Task: estimate the ωB97M-V/C-PCM//B3LYP-D4 result for the Nb-N bond-breaking reaction in wet etching of an oxidized niobium nitride surface (modeled as the cluster NbO(OH)2-NHNbO(OH)2) by aqueous HF (3 further explicit waters, etchant at 1 mol/L, a path on which the metal first binds the new group) (remark: this method missed its lab check; the metal has fewer neighbors than in many solids, so may react far more easily than its film; the metal may hold too few waters; ωB97M-V's barriers on metals are below measured ones; forms with a further bridge, which can be much lower, were left out).
Answer: ΔG‡ at 25 °C (maximum rise in G from the reactants or any prior minimum) 26.4 kJ mol⁻¹ and log10 of the pseudo-first-order Eyring rate constant per bond in s⁻¹ at 25 °C and 1 mol/L etchant 8.2

Task: estimate the HSE result for a vanadium substitutional on Mg in periclase (magnesium oxide) (charge +2, spin 1/2, about D4h symmetry, nucleus: V with 6 O at 1.90 to 1.99 Å, part of the defect and with the most spin) (remark: transition-metal guests' couplings missed their lab check; the orbital term is left out, and may be large).
Answer: isotropic ⁵¹V hyperfine coupling constant -124 MHz and ⁵¹V anisotropic hyperfine coupling constant b (A∥ = A_iso + 2b) -111 MHz

Q: What does HSE give for C on O's site with added H near the interface of amorphous SiO2 on amorphous InGaZnO4 (model 2) (1.9 Å into the amorphous InGaZnO4 from interface 1) (remark: one site in one model; one charge is only metastable; the passivant doesn't stay bonded at the defect; includes a wider rearrangement of the stack; an unsure charge correction; its depth differs with its charge; this method missed its lab check)?
A: The (+5/+4) charge transition level above the a-InGaZnO4 VBM is 4.68 eV.

Q: What does PBE0-D3(BJ)/SMD//B3LYP-D4 give for combined attack by H3PO4(aq) and H3O⁺(aq) on the SiON model cluster Si(OSiH3)2(NH2)-NHSiH3 with rupture of the Si–N bond (3 further explicit waters, etchant at 1 mol/L, its parts already together, associative path) (remark: this method missed its lab check)?
A: The Gibbs free energy change from the separated reactants to the product complex at 25 °C is -59.8 kJ mol⁻¹.

Task: estimate the rev-vdW-DF2 result for the band of the scissor of NH2 bonded to two Ir (2 modes per cell) at the reacting site after the step N2H4 → NH2* + NH2* (N2H4 dissociates at its N-N bond) on bare Ir(111) (1.0 nm² cell) (remark: not checked against measurements; the product may have lower forms).
Answer: out-of-plane IR intensity per cell 55 km/mol

Task: estimate the rev-vdW-DF2 result for the band of the In-O stretch of OH bonded to Ga and In (mixed with the skeletal bend at OH bonded to Ga and In; skeletal bend at Mo bonded to Cl and four O; one mode per cell) at the reacting site before the step O-H* + O-MoO2Cl* → (O)2MoO2* + HCl (earlier: MoO2Cl2 binds at O-H and loses Cl as HCl) on a-InGaZnO4 with 6.9 surface OH sites per nm² (1.2 nm² cell) (remark: not checked against measurements; one small patch, and a learned potential made the glass; less sure, as it couples to atoms that were held).
Answer: out-of-plane IR intensity per cell 8.8 km/mol

Q: What does r2SCAN ΔSCF on r2SCAN+rVV10 geometries give for a surface O atom (bonded to 3 Hf, and to Zr of the adsorbate; 0.9 Å below the adsorbate-free surface's top heavy atom) beside the adsorbed product of the step ZrCl4 → ZrCl3* + Cl* on bare, unpassivated (-111) surface of the monoclinic polymorph of HfO2 (coverage 0.76 per nm²) (remark: its lab check passed, but had no case like this; the product may have lower forms)?
A: The O 1s BE (vs. E_vac of the adsorbate-free surface, one-point calibration to experiment) is 535.77 eV, the O 1s chemical shift referenced to the substrate's own O 1s line is 0.29 eV, the initial-state contribution to the O 1s core-level shift relative to the substrate peak is 0.26 eV and the final-state term of ΔEB(O 1s) relative to the substrate peak is 0.03 eV.

Q: What does HSE06 (partly with r2SCAN force constants) + T-matrix and Boltzmann transport give for a substitutional Te dopant in c-silicon (neutral, 1e20 defects/cm³) (remark: the same calculation in r2SCAN missed its lab check; rough, as its electronic state depends on the k-points; the force constants are rough)?
A: The lattice thermal conductivity at 300 K with a boundary scattering length of 20 nm is 12.8 W m-1 K-1, the lattice thermal conductivity at 300 K with a boundary scattering length of 100 nm is 22.2 W m-1 K-1 and the lattice thermal conductivity at 300 K with a boundary scattering length of 1000 nm is 30.8 W m-1 K-1.

Task: estimate the r2SCAN on r2SCAN+rVV10 geometries result for a Zr atom (bonded to 4 Cl, and to N and 2 Ta of the surface) of intact adsorbed ZrCl4 on distorted cubic TaN(100) without adsorbates (coverage 0.65 per nm²) (remark: the thin slab distorts; the surface is metastable, as it has a lower form).
Answer: Zr Bader charge (ground state) 1.81 e, Bader charge on core-ionised Zr, counting the hole's positive charge 1.45 e and increase in the adsorbate's Bader electron population with the core hole (an overestimate of the charge transfer) 1.26

Task: estimate the PBE0-D3(BJ)/SMD//B3LYP-D4 result for the aqueous cleavage of the W-O bond of WO2(OH)-OWO2OH (a cluster model of WO3) by H3PO4 (2 further explicit waters, etchant at 1 mol/L, a path on which the metal first binds the new group) (remark: this method missed its lab check; includes the metal's uptake of water; the metal may hold too few waters; forms with a further bridge, which can be much lower, were left out).
Answer: reactant-complex free energy at 25 °C, referenced to the free reactants -26.2 kJ mol⁻¹, G_rel of the 1st TS (forming W–O bond, 25 °C, zero at separated reactants) -22.2 kJ mol⁻¹, G_rel of the intermediate after coordination of a new non-water ligand to the metal and before bond cleavage (25 °C, reference: separated reactants) -27.4 kJ mol⁻¹, Gibbs free energy change ΔG on going from the separated reactants to the second TS (W–O scission) at 25 °C -2.4 kJ mol⁻¹ and Gibbs free energy change from the separated reactants to the product complex at 25 °C -16.0 kJ mol⁻¹

Task: estimate the HSE result for Ce on Al's site in CuAu-ordered GaAlAs2 in P-4m2 (an ordered alloy).
Answer: Ce–As nearest-neighbour bond length for charge 0 2.81 Å and displacement of Ce from the lattice site in charge state 0 0.06 Å

Task: estimate the PBEsol on HSE06 geometries result for the Al–Al complex (Al_Ge–Al_Ge) in alpha-quartz germanium dioxide in P3121, #152 (charge -1, spin 1/2, about C1 symmetry, nucleus: Ge with 4 O at 1.70 to 1.75 Å, 3.66 Å from the atom with the most spin).
Answer: CQ(⁷³Ge) 23.0 MHz and Voronoi atomic spin population ρ 0.000 electrons

Q: What does ωB97M-V//r2SCAN+rVV10 give for SiHMe3 adsorbed on hydroxylated bixbyite Y2O3(111), with 3.1 bridging OH per nm² (coverage 0.52 per nm², reacted: split into SiC3H9 (on O) and H (on Y), 1 Si-H bond opened) (remark: not checked against measurements; other products may be lower)?
A: The energy of reactive adsorption from the gas phase, negative for exothermic adsorption is -1.40 eV.

Task: estimate the rev-vdW-DF2 result for the reaction Al(C2H5)3* → Al(C2H5)2* + C2H5* on Al/Sc-terminated Al3Sc(111) precovered with 2.5 acac per nm² (2.03 nm² cell, acac: acetylacetonate) (remark: this method missed its lab check on clean surfaces' barriers; the layer rearranges into a higher form than its reference, and a lower one may exist; the clean surface's cell may differ in width).
Answer: transition-state energy relative to that on the clean surface, both referenced to the gas phase 0.67 eV

Q: What does LAK ΔSCF on r2SCAN geometries give for an In atom (with a share of the trapped electrons; neighbours O at 2.09, 2.19 and 2.26 Å; nearest metal Ga at 2.71 Å; 2.02 Å from the defect) at an O vacancy holding one H (charge -1; as H on metal; the missing O was bonded to 4 In; nearest metals In at 2.0 Å, In at 2.5 Å, In at 2.5 Å, Ga at 2.7 Å and In at 3.2 Å) in a-In–Ga–Zn–O with cation ratio In:Ga:Zn = 10:1:1 (remark: not checked against measurements; a learned potential made the glass; it may ionize in a larger cell; metals trap two of the electrons, and in HSE06 such forms are almost never as stable as charge +1; includes a lasting rearrangement of the glass; without the cell's charged background, about 0.2 eV higher per unit of positive charge)?
A: The In 3d XPS binding energy shift vs. the mean over In atoms in the defect-free film is -0.58 eV.

Task: estimate the DD-PBE0 on HSE06 geometries result for interstitial Mo in 4H-SiC in P63mc (4H polytype, charge +1, spin 1/2, about C3v symmetry, nucleus: Si with 4 C at 1.86 to 1.89 Å, 4.91 Å from the atom with the most spin, mean of 3 alike).
Answer: Voronoi atomic spin population ρ 0.002 electrons